Computed values

Compound & Space group & System & Theory & Result \\
\hline
K$_2$Na$_2$HgAs$_2$ (11$\bar{2}$0) & R$\bar{3}$m & 10.6 Å film & hybrid DFT (HSE06) & mean nearest-neighbour distance 2.845 angstrom; slab thickness d between the centres of the outermost atoms 8.629 angstrom; minimum distance between any two atoms 2.484 angstrom \\
Ca$_3$Pd$_2$In$_3$Ge (10$\bar{1}$0) & P$\bar{6}$2m & 6.6 Å film & DFT (r2SCAN) & mean nearest-neighbour distance 2.833 angstrom; slab thickness d between the centres of the outermost atoms 5.128 angstrom; minimum distance between any two atoms 2.708 angstrom \\
pyrite-type iron ditelluride (001) & - & 6.2 Å film & DFT (r2SCAN) & mean nearest-neighbour distance 2.507 angstrom; slab thickness d between the centres of the outermost atoms 4.681 angstrom; minimum distance between any two atoms 2.506 angstrom \\
Zr3Fe2Cu & - & (110) film, about 9 Å thick, with Zn for the outermost Cu & DFT-PBEsol & mean nearest-neighbour distance 2.597 angstrom; z$_{max}$ − z$_{min}$ of the atomic positions 6.790 angstrom; distance from a substituted site to the nearest host atom in the film 2.802 angstrom \\
Mg$_5$Au$_6$Ga (001) & Immm & 6.9 Å film & DFT (r2SCAN) & mean nearest-neighbour distance 2.771 angstrom; slab thickness d between the centres of the outermost atoms 4.742 angstrom; minimum distance between any two atoms 2.722 angstrom \\
Ca$_4$Mg (110) & I4/m & 13.6 Å film & DFT (r2SCAN) & mean nearest-neighbour distance 3.444 angstrom; slab thickness d between the centres of the outermost atoms 11.62 angstrom; minimum distance between any two atoms 3.426 angstrom \\
ordered Cd$_{0.6}$Zn$_{0.4}$S$_{0.6}$Te$_{0.4}$ (100) & I$\bar{4}$m2 & 6.3 Å film & hybrid DFT (HSE06) & mean nearest-neighbour distance 2.481 angstrom; slab thickness d between the centres of the outermost atoms 4.893 angstrom; minimum distance between any two atoms 2.307 angstrom \\
Pt$_7$Pd$_2$ (0001) & P$\bar{3}$1m & 6.8 Å film & DFT (r2SCAN) & mean nearest-neighbour distance 2.764 angstrom; slab thickness d between the centres of the outermost atoms 4.555 angstrom; minimum distance between any two atoms 2.758 angstrom \\
Ca$_2$Ag (110) & Pnma & 5.3 Å film & DFT (r2SCAN) & mean nearest-neighbour distance 2.979 angstrom; slab thickness d between the centres of the outermost atoms 3.714 angstrom; minimum distance between any two atoms 2.842 angstrom \\
BaNiSn$_2$ (11$\bar{2}$0) & R$\bar{3}$m & 4.3 Å film & DFT (r2SCAN) & mean nearest-neighbour distance 2.826 angstrom; slab thickness d between the centres of the outermost atoms 2.415 angstrom; minimum distance between any two atoms 2.554 angstrom \\
HfGaAl & P4/nmm & (100) surface, 3.8 Å film & DFT (r2SCAN) & mean nearest-neighbour distance 2.661 angstrom; slab thickness d between the centres of the outermost atoms 2.324 angstrom; minimum distance between any two atoms 2.618 angstrom \\
CuAl2-type Ta2Ni & I4/mcm & (100) surface, 12.3 Å film & DFT (r2SCAN) & mean nearest-neighbour distance 2.529 angstrom; slab thickness d between the centres of the outermost atoms 10.71 angstrom; minimum distance between any two atoms 2.421 angstrom \\
Ti$_8$C$_2$N (001) & C2/m & 9.0 Å film & DFT (r2SCAN) & mean nearest-neighbour distance 2.066 angstrom; slab thickness d between the centres of the outermost atoms 7.062 angstrom; minimum distance between any two atoms 2.025 angstrom \\
CoPt$_2$Ni$_2$Si$_4$ & - & (11-20) film, about 8 Å thick, with Ir for the outermost Co & DFT-PBEsol & mean nearest-neighbour distance 2.289 angstrom; z$_{max}$ − z$_{min}$ of the atomic positions 6.352 angstrom; distance from a substituted site to the nearest host atom in the film 2.305 angstrom \\
ZrTiPd & P4/mmm & (110) surface, 9.0 Å film & DFT (r2SCAN) & mean nearest-neighbour distance 2.715 angstrom; slab thickness d between the centres of the outermost atoms 6.837 angstrom; minimum distance between any two atoms 2.623 angstrom \\
Au$_3$GeSb (010) & P$\bar{1}$ & 18.7 Å film & DFT-PBEsol & mean nearest-neighbour distance 2.615 angstrom; slab thickness d between the centres of the outermost atoms 17.20 angstrom; minimum distance between any two atoms 2.466 angstrom \\